Simulation summary

## Sr2GeS4 (P21/m, monoclinic)
r²SCAN results
atomic volume: 25.4 A^3/atom

## SnY2Te4 (C2/m, monoclinic)
GGA-PBEsol results
transverse sound velocity vt of the polycrystalline aggregate: 1.713 km/s
Debye temperature (elastic): 175.1 K

## Sn3Ca2O8 (C2/m, monoclinic), under 15 GPa pressure
vdW-DF-C09 results
atomic volume: 12.6 A^3/atom

## Ag2PdTi (Pmmn, orthorhombic)
HSE06 results
calculated bandgap energy: 0.00 eV

## Al2Ru (Cmcm, orthorhombic)
TASK results
DOS near EF (about ±0.2 eV): 0.302 states/eV per atom

## ordered AgAlS0.5Se1.5 (C2, monoclinic)
GGA-PBEsol results
hole effective mass (harmonic mean over directions): 0.418 mₑ
polycrystalline shear modulus in the Voigt-Reuss-Hill approximation: 17.44 GPa
polycrystalline Young's modulus (Hill): 46.69 GPa
frequency of the highest optical mode at Γ in the computed cell: 410.7 cm⁻¹
Poisson's ratio from the Hill-averaged bulk and shear moduli: 0.338
polycrystalline longitudinal sound velocity: 3.837 km/s

## LaZnSi (P-6m2), +2% biaxial strain in the (0001) plane
PET-OMAD-S (machine-learned potential) results
atomic volume: 22.0 A^3/atom

## 2H-WS2 (P63/mmc), +6.75% shear strain between [0001] and [1-100]
GFN1-xTB (tight binding) results
remark: doubtful: it relaxed to a cell whose proportions differ from the given one's by over 8%
lowest zone-center optical phonon frequency (negative if imaginary): 16.58 cm⁻¹